Computed values

[r2SCAN+rVV10] a shorted capacitor of polar (Pca21) Hf0.5Zr0.5O2 (111) between Pt(111) electrodes, 6 cation planes thick, ordered alloy, fcc Pt strained to fit the film, abrupt single-domain model, polarization counted from cubic fluorite, with 1 O added for each outermost cation at its top interface (remark: not checked against measurements; an electrode reconstructed; such voltages were far off in lab checks, mostly with the wrong sign): V_built-in (top-electrode minus bottom-electrode electron barrier, zero electric displacement) = 0.69 V
[PBEsol on r2SCAN+rVV10 geometries] Ru/o-HfO2/Ru stack in short circuit ((111)-oriented Pca2_1 film, (0001)-oriented metal), 6 cation planes thick, hcp Ru strained to fit the film, abrupt single-domain model, polarization counted from cubic fluorite, with 1 O removed for each outermost cation at its top interface (remark: not checked against measurements; such voltages were far off in lab checks, mostly with the wrong sign): V_built-in (top-electrode minus bottom-electrode electron barrier, zero electric displacement) = -0.34 V
[RPBE on r2SCAN+rVV10 geometries] ferroelectric Pca2_1 Hf0.5Zr0.5O2(001) film sandwiched between Ta-terminated TaN(111) electrodes under short-circuit conditions, 8 cation planes thick, ordered alloy, rock-salt TaN strained to fit the film, abrupt single-domain model, polarization counted from cubic fluorite, with 1 O removed for each outermost cation at its top interface (remark: not checked against measurements; an electrode reconstructed; such voltages were far off in lab checks, mostly with the wrong sign): V_built-in (top-electrode minus bottom-electrode electron barrier, zero electric displacement) = -0.35 V
[LDA on r2SCAN+rVV10 geometries] shorted capacitor of polar (Pca21) Hf0.5Zr0.5O2 (001) on Ti-ended TiN(111) and under W(110), 8 cation planes thick, ordered alloy, rock-salt TiN and bcc W strained to fit the film, abrupt single-domain model, polarization counted from cubic fluorite (remark: not checked against measurements; such voltages were far off in lab checks, mostly with the wrong sign): V_built-in (top-electrode minus bottom-electrode electron barrier, zero electric displacement) = 0.84 V